Computed values

| formula | case | method | remark | log10 of the uptake rate on W(110) over that on SiO2 (150 °C) | log10 of the uptake rate on W(110) over that on SiO2 (250 °C) | log10 of the uptake rate on W(110) over that on SiO2 (350 °C) |
|---|---|---|---|---|---|---|
| W(110) (clean) vs. a-SiO2 (4.1 OH nm⁻²) | initial uptake of (tert-butylimido)tris(dimethylamido)tantalum with no inhibitor, precursor partial pressure 10 Pa | transition-state theory on rev-vdW-DF2//r2SCAN+rVV10 (no better than guessing on published processes) | this method missed its lab check on sticking probabilities; first steps on ideal surfaces, not a film's selectivity; one patch of a glass that a learned potential made; the slab has a lower form; this approach missed its lab check on selectivity; uptake on W(110) may be too high | 0.0 | 0.0 | 0.1 |